Computed values

r2SCAN meta-GGA predicts that Sr₂RhAgN [P4/mmm] has a reflectance (450 nm) of 50 %, a reflectance (550 nm) of 52 %, a reflectance (633 nm) of 55 % and a reflectance (650 nm) of 55 %. r2SCAN meta-GGA predicts that Eu₂O₂Te [I4/mmm] has a reflectance (450 nm) of 13 %, a reflectance (550 nm) of 8 %, a reflectance (633 nm) of 7 % and a reflectance (650 nm) of 12 %. r2SCAN meta-GGA gives La₄Pd₁₂Sn [Im3̄m] a reflectance (450 nm) of 50 %, a reflectance (550 nm) of 47 %, a reflectance (633 nm) of 44 % and a reflectance (650 nm) of 44 %. r2SCAN meta-GGA predicts that TaMo₅ [C2/m] has a reflectance (450 nm) of 59 %, a reflectance (550 nm) of 58 %, a reflectance (633 nm) of 60 % and a reflectance (650 nm) of 61 %. r2SCAN meta-GGA predicts that Sc2Pd9Pt [P4/mmm] has a reflectance (450 nm) of 58 %, a reflectance (550 nm) of 54 %, a reflectance (633 nm) of 47 % and a reflectance (650 nm) of 48 %. r2SCAN meta-GGA predicts that HfFe₄Ag [F4̄3m] has a reflectance (450 nm) of 51 %, a reflectance (550 nm) of 57 %, a reflectance (633 nm) of 60 % and a reflectance (650 nm) of 61 %. r2SCAN meta-GGA gives CaAu₄Ga₂Sn [R3̄m] a reflectance (450 nm) of 78 %, a reflectance (550 nm) of 73 %, a reflectance (633 nm) of 75 % and a reflectance (650 nm) of 75 %. r2SCAN meta-GGA predicts that Ca₂MgIr₂Al [Ibam] has a reflectance (450 nm) of 53 %, a reflectance (550 nm) of 57 %, a reflectance (633 nm) of 60 % and a reflectance (650 nm) of 62 %. r2SCAN meta-GGA predicts that Rh₂SbAs [Pmc2₁] has a reflectance (450 nm) of 47 %, a reflectance (550 nm) of 52 %, a reflectance (633 nm) of 51 % and a reflectance (650 nm) of 51 %. r2SCAN meta-GGA predicts that Mo₁₂AlGe₃ [Pmmm] has a reflectance (450 nm) of 59 %, a reflectance (550 nm) of 58 %, a reflectance (633 nm) of 59 % and a reflectance (650 nm) of 59 %. r2SCAN meta-GGA predicts that ScCo₃C [Pm3̄m] has a reflectance (450 nm) of 47 %, a reflectance (550 nm) of 48 %, a reflectance (633 nm) of 51 % and a reflectance (650 nm) of 49 %. r2SCAN meta-GGA gives SrIr₂CuGa₄ [R3̄m] a reflectance (450 nm) of 46 %, a reflectance (550 nm) of 52 %, a reflectance (633 nm) of 60 % and a reflectance (650 nm) of 60 %. r2SCAN meta-GGA gives Ca₃Pt₂ [R3̄] a reflectance (450 nm) of 41 %, a reflectance (550 nm) of 44 %, a reflectance (633 nm) of 51 % and a reflectance (650 nm) of 51 %. r2SCAN meta-GGA gives Eu₂Cu₆P₅ [I4/mmm] a reflectance (450 nm) of 43 %, a reflectance (550 nm) of 42 %, a reflectance (633 nm) of 38 % and a reflectance (650 nm) of 37 %. r2SCAN meta-GGA predicts that Zr₃Ni₂CuAl₃ [P6̄2m] has a reflectance (450 nm) of 56 %, a reflectance (550 nm) of 58 %, a reflectance (633 nm) of 59 % and a reflectance (650 nm) of 59 %. r2SCAN meta-GGA predicts that Ni₂AlP [P2₁/c] has a reflectance (450 nm) of 44 %, a reflectance (550 nm) of 50 %, a reflectance (633 nm) of 53 % and a reflectance (650 nm) of 53 %. r2SCAN meta-GGA predicts that Ca₂Pd₅InGe₂ [P4/mbm] has a reflectance (450 nm) of 47 %, a reflectance (550 nm) of 50 %, a reflectance (633 nm) of 61 % and a reflectance (650 nm) of 62 %. r2SCAN meta-GGA predicts that Ta2WSi6 [C222] has a reflectance (450 nm) of 53 %, a reflectance (550 nm) of 51 %, a reflectance (633 nm) of 51 % and a reflectance (650 nm) of 50 %. r2SCAN meta-GGA gives CaMgAu₄ [C2/m] a reflectance (450 nm) of 58 %, a reflectance (550 nm) of 70 %, a reflectance (633 nm) of 65 % and a reflectance (650 nm) of 64 %. r2SCAN meta-GGA predicts that LaRhAs [P6̄m2] has a reflectance (450 nm) of 33 %, a reflectance (550 nm) of 56 %, a reflectance (633 nm) of 55 % and a reflectance (650 nm) of 56 %. r2SCAN meta-GGA predicts that ScAgGa₆ [Cmmm] has a reflectance (450 nm) of 73 %, a reflectance (550 nm) of 76 %, a reflectance (633 nm) of 77 % and a reflectance (650 nm) of 77 %. r2SCAN meta-GGA gives PtCuIn₄ [P4/mmm] a reflectance (450 nm) of 71 %, a reflectance (550 nm) of 60 %, a reflectance (633 nm) of 62 % and a reflectance (650 nm) of 64 %. r2SCAN meta-GGA predicts that PdAu2Sn4 [C2/m] has a reflectance (450 nm) of 73 %, a reflectance (550 nm) of 72 %, a reflectance (633 nm) of 71 % and a reflectance (650 nm) of 71 %. r2SCAN meta-GGA predicts that Sc₇Al [Fm3̄m] has a reflectance (450 nm) of 42 %, a reflectance (550 nm) of 54 %, a reflectance (633 nm) of 62 % and a reflectance (650 nm) of 64 %. r2SCAN meta-GGA predicts that Ba2Au4Zn3Bi [P-4m2] has a reflectance (450 nm) of 65 %, a reflectance (550 nm) of 64 %, a reflectance (633 nm) of 63 % and a reflectance (650 nm) of 64 %. r2SCAN meta-GGA predicts that Pd2NiAl [I4/mmm] has a reflectance (450 nm) of 56 %, a reflectance (550 nm) of 57 %, a reflectance (633 nm) of 60 % and a reflectance (650 nm) of 60 %. r2SCAN meta-GGA predicts that Rh₂CuIn [Fm3̄m] has a reflectance (450 nm) of 55 %, a reflectance (550 nm) of 57 %, a reflectance (633 nm) of 55 % and a reflectance (650 nm) of 55 %. r2SCAN meta-GGA predicts that Ca₂Rh₄InGe₃ [P4̄m2] has a reflectance (450 nm) of 51 %, a reflectance (550 nm) of 56 %, a reflectance (633 nm) of 61 % and a reflectance (650 nm) of 62 %. r2SCAN meta-GGA gives La₆ZnIn₅ [Cmmm] a reflectance (450 nm) of 57 %, a reflectance (550 nm) of 61 %, a reflectance (633 nm) of 56 % and a reflectance (650 nm) of 56 %. r2SCAN+rVV10 predicts that wurtzite HgSe [P63mc] has a reflectance (450 nm) of 30 %, a reflectance (550 nm) of 30 %, a reflectance (633 nm) of 29 % and a reflectance (650 nm) of 28 %. r2SCAN+rVV10 gives Ba₃Pd₄Bi₄ [Pmmm] a reflectance (450 nm) of 41 %, a reflectance (550 nm) of 42 %, a reflectance (633 nm) of 41 % and a reflectance (650 nm) of 40 %. r2SCAN meta-GGA gives Pd2Al13 [P-1] a reflectance (450 nm) of 77 %, a reflectance (550 nm) of 77 %, a reflectance (633 nm) of 79 % and a reflectance (650 nm) of 80 %.